Computed values

Crystal, System, Functional, Remark, N_s↑ − N_s↓ in the atom's PAW sphere [electrons], n_p↑ − n_p↓ within the atomic PAW sphere [electrons], Spin-up minus spin-down d occupation in the atom's PAW sphere [electrons]
amorphous InGaZnO₄, "In atom (neighbours O at 2.14, 2.16, 2.24, 2.27, 2.32 and 2.35 Å; nearest metal Zn at 3.15 Å; 3.85 Å from the defect) at an O vacancy (charge +1; the missing O was bonded to 1 In and 3 Ga; nearest metals Ga at 2.0 Å, Ga at 2.3 Å, Ga at 2.4 Å, In at 2.5 Å and Ga at 3.7 Å)", r2SCAN, a learned potential made the glass; it may ionize in a larger cell; this form is never the stable one in HSE06, 0.003, 0.000, 0.000